GGA-PBE predicts that ordered InAs0.5Sb0.5 (P-4m2, No. 115) (at 1.5 GPa) has a change in volume of -3.251 %.

GGA-PBE predicts that Dion–Jacobson layered perovskite CsLaNb2O7 (-2% uniaxial strain along [100]) has a theoretical smallest direct gap of 1.831 eV.

LAK predicts that ordered Si0.5Ge0.5 (R-3m, No. 166) has an elastic constant C33 of 182.7 GPa and an elastic constant C44 of 58.83 GPa.

PBE+U predicts that EuGa4Al8 (I4/mmm) has a largest spin moment on one atom of 6.730 μB.